Q: What does HSE06 give for O_i near the o-HfO$_{2}$(100)/a-SiO$_{2}$ interface (a-SiO$_{2}$, 0.5 Å from interface 1, neighbours 1 Hf + 1 O at q = +1, 1 Hf + 1 Si at q = -2) (remark: one site in one model)?
A: The net spin polarization N↑ − N↓ in charge state -1 is 1 μ_B, the nearest-neighbor distance of the O atom, to Si, charge state -1 is 1.776 Å, the intrinsic atomic orbital charge, O atom, q = -1 is -0.51 e and the largest atomic Hirshfeld spin population, on O, charge state -1 is 0.79 μ_B.

Q: What does HSE06+D3(BJ) give for the O interstitial near the amorphous HfO$_{2}$/monolayer WS$_{2}$ interface (0.3 Å into the monolayer WS2 from interface 1, bonded to 3 Hf at charge +1, bonded to 3 Hf at charge -2) (remark: one site in one model; the defect moves or rebonds away from this site; its depth differs with its charge)?
A: The net spin polarization N↑ − N↓ in charge state +1 is 1 μ_B, the nearest-neighbor distance of the O atom, to Hf, charge state +1 is 1.974 Å, the intrinsic atomic orbital charge, O atom, q = +1 is -0.76 e and the largest atomic Hirshfeld spin population, on O, charge state +1 is 0.56 μ_B.